DFT results

Fr2Ag2TiSe4 (C222) by r2SCAN+rVV10 => electron band mass 0.95 m_0
YN (P63/mmc) by r2SCAN => electron band mass 0.38 m_0
Tl2PbMnBr6 (R-3) by r2SCAN+U+rVV10 => electron band mass 0.73 m_0
LaH2I (No. 164) by r2SCAN+rVV10 => electron band mass 1.10 m_0
huntite-type YAB by r2SCAN => electron band mass 4.00 m_0
TlAsO3 (No. 163) by r2SCAN+rVV10 => electron band mass 0.64 m_0
Cs2LiCuCl4 (Fddd) by r2SCAN+rVV10 => electron band mass 0.42 m_0
RbC2N3 (P21/c) by r2SCAN => electron band mass 12.00 m_0
Sr2Zn2O2TeS (No. 156) by r2SCAN => electron band mass 0.30 m_0
PtIr2(NH3)10Cl10 (No. 12) by r2SCAN+rVV10 => electron band mass 0.62 m_0
sodium vanadium tungsten oxide NaVWO6 (No. 8) by r2SCAN => electron band mass 9.50 m_0
CsGeF5 (Imma) by r2SCAN => electron band mass 0.70 m_0
lithium hafnium bromide Li2HfBr6 (No. 163) by r2SCAN+rVV10 => electron band mass 3.30 m_0
C14H16BrNO4 (No. 4) by r2SCAN+rVV10 => electron band mass 12.00 m_0
Pb2MnO2Cl2 (No. 12) by r2SCAN+U+rVV10 => electron band mass 0.48 m_0
KCrTeO6 (No. 149) by r2SCAN => electron band mass 44.00 m_0
magnesium hexafluorozirconate (MgZrF6) (No. 225) by r2SCAN => electron band mass 12.00 m_0
sodium cadmium phosphide Na4CdP2 (No. 166) by r2SCAN+rVV10 => electron band mass 0.23 m_0
calcium zirconium tin nitride Ca2ZrSnN4 (No. 10) by r2SCAN => electron band mass 0.45 m_0
HoHO (F-43m) by r2SCAN => electron band mass 0.63 m_0
Li5SbS3I2 (No. 58) by r2SCAN => electron band mass 0.63 m_0
Rb2TaCl6 (I4/mmm) by r2SCAN+rVV10 => electron band mass 1.80 m_0
erbium tantalate (ErTaO4) (No. 15) by r2SCAN => electron band mass 1.60 m_0
MnPaSeS2 (P21/m) by r2SCAN => electron band mass 14.00 m_0
Y(OH)2I (No. 11) by r2SCAN+rVV10 => electron band mass 1.40 m_0
C4H4N6O7 (P-1) by r2SCAN+rVV10 => electron band mass 15.00 m_0
barium indium phosphide BaIn2P2 (No. 10) by r2SCAN+rVV10 => electron band mass 0.28 m_0
thallium praseodymium promethium telluride Tl3PrPm2Te6 (No. 12) by r2SCAN+rVV10 => electron band mass 0.57 m_0
ordered AgGe0.5Si0.5Te2 (No. 42) by r2SCAN+rVV10 => electron band mass 0.23 m_0
C32H16GeI2N8 (P-1) by r2SCAN+rVV10 => electron band mass 4.20 m_0
potassium samarium holmium telluride K3Sm2HoTe6 (No. 12) by r2SCAN+rVV10 => electron band mass 0.48 m_0
Sr3OSe2 (No. 15) by r2SCAN+rVV10 => electron band mass 0.28 m_0